{"compound": "short-circuited Ru(0001)/Pca2_1-ZrO2(111)/Ru(0001) heterostructure", "system": "6 cation planes thick, hcp Ru strained to fit the film, abrupt single-domain model, polarization counted from cubic fluorite, with 1/2 O added and 1/2 H added for each outermost cation at its top interface", "method": "PBEsol on r2SCAN+rVV10 geometries", "remark": "not checked against measurements; such voltages were far off in lab checks, mostly with the wrong sign", "built-in bias from the top-minus-bottom electron barrier difference at zero electric displacement [V]": 0.25}
{"compound": "shorted MIM capacitor with a wurtzite AlN(0001) dielectric and Pt(111) electrodes", "system": "8 cation planes thick, fcc Pt strained to fit the film, abrupt single-domain model, with 1 N added for each outermost cation at its top interface", "method": "TASK on r2SCAN+rVV10 geometries", "remark": "not checked against measurements; an electrode reconstructed; such voltages were far off in lab checks, mostly with the wrong sign", "built-in bias from the top-minus-bottom electron barrier difference at zero electric displacement [V]": -0.35}
{"compound": "shorted thin-film capacitor of wurtzite-structured Al0.67Sc0.33N(0001) with Ti-terminated TiN(111) as top and bottom electrodes", "system": "8 cation planes thick, ordered alloy with zigzag chains of the rarer cation, rock-salt TiN strained to fit the film, abrupt single-domain model, with 1 N removed and 1 O added for each outermost cation at its top interface", "method": "TASK on r2SCAN+rVV10 geometries", "remark": "not checked against measurements; the electrode is strained by up to 5.6%; a band edge is near the Fermi level in r2SCAN+rVV10, so carriers may spill into the film; such voltages were far off in lab checks, mostly with the wrong sign", "built-in bias from the top-minus-bottom electron barrier difference at zero electric displacement [V]": -0.58}
{"compound": "short-circuited Mo(110)/Pca2_1-Hf0.5Zr0.5O2(001)/Mo(110) heterostructure", "system": "8 cation planes thick, ordered alloy, bcc Mo strained to fit the film, abrupt single-domain model, polarization counted from cubic fluorite, with Mg in place of all the outermost cations and 1 O removed for each outermost cation at its top interface", "method": "PBEsol on r2SCAN+rVV10 geometries", "remark": "not checked against measurements; such voltages were far off in lab checks, mostly with the wrong sign", "built-in bias from the top-minus-bottom electron barrier difference at zero electric displacement [V]": 0.91}